{"compound": "Mg3H4Si2O9", "space_group": "P31m", "system": "sheet, 1 layer", "method": "r2SCAN+rVV10", "computed lowest direct band-gap energy E_dir [eV]": 4.112}
{"compound": "Ag1 La1 Se1 Te1(11-20) slab", "space_group": "R-3m", "system": "4.7-Å-thick slab", "method": "HSE06 hybrid DFT", "computed lowest direct band-gap energy E_dir [eV]": 2.415}
{"compound": "Rb2PdF3Cl", "space_group": "Amm2", "system": "(110) surface, 8.9 Å film", "method": "HSE06 hybrid DFT", "computed lowest direct band-gap energy E_dir [eV]": 3.583}
{"compound": "Ag2 La1 Li1 P2", "system": "slab cut parallel to the (10-10) plane, thickness ≈ 15 Å, indices referred to the ordered cell, Cu substituted for the outermost Ag", "method": "HSE06 hybrid DFT", "computed lowest direct band-gap energy E_dir [eV]": 0.875}
{"compound": "Br2 Yb1(010) slab", "space_group": "Pnnm", "system": "10.1-Å-thick slab", "method": "r2SCAN+D4", "remark": "4f levels left out", "computed lowest direct band-gap energy E_dir [eV]": 5.083}
{"compound": "Sr2BiI", "space_group": "R-3m", "system": "(11-20) surface, 7.3 Å film", "method": "HSE06 hybrid DFT", "computed lowest direct band-gap energy E_dir [eV]": 0.785}
{"compound": "N2 Se1 Th2", "space_group": "P-3m1", "method": "HSE06 hybrid DFT", "computed lowest direct band-gap energy E_dir [eV]": 2.463}
{"compound": "Pb1 Se1(11-20) slab", "space_group": "P63/mmc", "system": "4.2-Å-thick slab", "method": "BLYP", "computed lowest direct band-gap energy E_dir [eV]": 1.496, "experimental value": "bulk Pb1 Se1 (rocksalt, Fm-3m): smallest direct gap = 0.29 eV (300 K)"}
{"compound": "Al2 Ga1 In3 N6", "space_group": "C2", "method": "HSE06 hybrid DFT", "computed lowest direct band-gap energy E_dir [eV]": 2.192}
{"compound": "YScN2", "space_group": "C2/m", "system": "(010) surface, 5.0 Å film", "method": "r2SCAN meta-GGA", "remark": "doubtful: the gap is so narrow that the bands may be crossed or inverted", "computed lowest direct band-gap energy E_dir [eV]": 0.064}
{"compound": "Cd1 F6 Hf1", "system": "slab cut parallel to the (001) plane, with a thickness of about 8 Å", "method": "HSE06 hybrid DFT", "computed lowest direct band-gap energy E_dir [eV]": 7.623}
{"compound": "Al5 As1 P1 Sb3(100) slab", "space_group": "Imm2", "system": "8.4-Å-thick slab", "method": "HSE06 hybrid DFT", "computed lowest direct band-gap energy E_dir [eV]": 1.445}
{"compound": "Al1 Pt1 Ta1", "space_group": "F-43m", "method": "MS2", "computed lowest direct band-gap energy E_dir [eV]": 0.581}
{"compound": "Hg1 Mg1 O2(001) slab", "space_group": "C2/c", "system": "5.3-Å-thick slab", "method": "HISS", "computed lowest direct band-gap energy E_dir [eV]": 4.997}
{"compound": "At3 Sb1", "space_group": "R-3", "system": "2D sheet, 2L", "method": "HSE03", "computed lowest direct band-gap energy E_dir [eV]": 1.948, "hole eff. mass (directional harmonic avg.) [m_0]": 1.338}
{"compound": "As1 Ge1 Se1", "space_group": "C2/m", "system": "2D sheet, 5L", "method": "HSE06+D3", "computed lowest direct band-gap energy E_dir [eV]": 1.368}